Computed values

When aqueous [Ga(C6H8N3O2)(H2O)3]²⁺ (octahedral, singlet, ligand bound by 1 amine N, 1 carboxyl O and 1 ring N, protonated at ring N; ligand, in any protonation state: L-histidinate) is calculated with B3LYP-D4/C-PCM with no outer waters, the length of the bond between Ga and the carboxyl O of the ligand is 1.972 Å, the Ga–N(ring) bond length is 2.011 Å, the bond length d(Ga–N) to the amine donor is 2.045 Å, the shortest Ga–Ow bond distance is 2.028 Å and the greatest gallium–oxygen bond length to an aqua ligand is 2.065 Å.